- TiNbC2 (space group No. 123): r²SCAN shortest Nb–C distance 2.20 Å, shortest Ti–C distance 2.20 Å
- TiV7O12 (space group P1): r²SCAN+U shortest Ti–O distance 1.89 Å, shortest V–O distance 1.94 Å
- Cr2VTe4 (space group No. 12): r²SCAN shortest Cr–Te distance 2.71 Å, shortest V–Te distance 2.79 Å
- rock-salt yttrium mononitride (space group No. 225): r²SCAN shortest Y–N distance 2.45 Å
- Ba3Mo2O2(PO4)4 (space group No. 2): r²SCAN+U shortest P–O distance 1.52 Å, shortest Mo–O distance 1.70 Å, shortest Ba–O distance 2.69 Å
- PdTe (space group R-3m): r²SCAN+rVV10 shortest Pd–Te distance 2.61 Å
- BaSrCuGe (space group No. 160): r²SCAN+rVV10 shortest Cu–Ge distance 2.51 Å, shortest Sr–Cu distance 3.20 Å, shortest Ba–Ge distance 3.32 Å
- FeN2 (iron dinitride) (space group No. 58): r²SCAN dNN(N–N) 1.33 Å, shortest Fe–N distance 1.96 Å
- BaMnSi (space group No. 63): r²SCAN+rVV10 shortest Mn–Si distance 2.51 Å, shortest Ba–Si distance 3.35 Å
- HfSe3 (hafnium triselenide) (space group No. 11): r²SCAN+rVV10 dNN(Se–Se) 2.36 Å, shortest Hf–Se distance 2.71 Å
- KAcSnS3 (space group No. 11): r²SCAN+rVV10 shortest Sn–S distance 2.53 Å, shortest Ac–S distance 2.95 Å, shortest K–S distance 3.24 Å
- CaCoSn (space group No. 129): r²SCAN+rVV10 shortest Co–Sn distance 2.61 Å, shortest Ca–Co distance 3.07 Å
- Ni2O(PO4) (space group I41/amd): r²SCAN shortest P–O distance 1.53 Å, shortest Ni–O distance 1.98 Å
- gillespite-type CaCrSi4O10: r²SCAN+U shortest Si–O distance 1.59 Å, shortest Cr–O distance 2.00 Å, shortest Ca–O distance 2.35 Å
- Cu2TeCl6 (space group No. 148): r²SCAN+rVV10 shortest Cu–Cl distance 2.21 Å, shortest Te–Cl distance 2.59 Å
- Mg2V4O9 (space group No. 15): r²SCAN shortest V–O distance 1.85 Å, shortest Mg–O distance 2.01 Å
- MgBeSn2As4 (space group I-4): r²SCAN+rVV10 shortest Be–As distance 2.28 Å, shortest Mg–As distance 2.57 Å, shortest Sn–As distance 2.61 Å
- In2Se (indium(I) selenide) (space group No. 58): r²SCAN+rVV10 shortest In–Se distance 2.76 Å
- Cu2CoGeS4 (copper cobalt germanium sulfide) (space group No. 121): r²SCAN shortest Ge–S distance 2.26 Å, shortest Cu–S distance 2.27 Å, shortest Co–S distance 2.29 Å
- TlThTe2Br (space group No. 11): r²SCAN+rVV10 shortest Th–Br distance 2.78 Å, shortest Th–Te distance 3.09 Å, shortest Tl–Te distance 3.39 Å
- SrSnO3 (strontium stannate) (space group No. 74): r²SCAN shortest Sn–O distance 2.06 Å, shortest Sr–O distance 2.50 Å
- InRhCl6 (space group No. 5): r²SCAN+rVV10 shortest Rh–Cl distance 2.34 Å, shortest In–Cl distance 2.52 Å
- Td-NbIrTe4 (space group Pmn21): r²SCAN+rVV10 shortest Ir–Te distance 2.65 Å, shortest Nb–Te distance 2.65 Å
- Al3B28 (space group No. 1): r²SCAN dNN(B–B) 1.70 Å, shortest Al–B distance 2.05 Å
- Mn3FeO8 (space group No. 166): r²SCAN+U+rVV10 shortest Fe–O distance 1.89 Å, shortest Mn–O distance 1.90 Å
- zero-dimensional perovskite tetracesium lead hexabromide (space group No. 167): r²SCAN+rVV10 shortest Pb–Br distance 3.03 Å, shortest Cs–Br distance 3.55 Å
- sarcopside-type nickel(II) phosphate: r²SCAN+U shortest P–O distance 1.53 Å, shortest Ni–O distance 2.01 Å
- Ca4O3(OH)2 (space group No. 164): r²SCAN+rVV10 shortest O–H distance 0.96 Å, shortest Ca–O distance 2.31 Å
- Sc4SeS5 (space group C2/m): r²SCAN shortest Sc–S distance 2.46 Å, shortest Sc–Se distance 2.77 Å
- Sr6Nb2O11 (space group No. 1): r²SCAN shortest Nb–O distance 1.87 Å, shortest Sr–O distance 2.40 Å
- GaPoBr (space group No. 14): r²SCAN+rVV10 shortest Ga–Br distance 2.37 Å, shortest Ga–Po distance 2.72 Å
- Sr2B2O5 (strontium pyroborate) (space group No. 14): r²SCAN shortest B–O distance 1.35 Å, shortest Sr–O distance 2.43 Å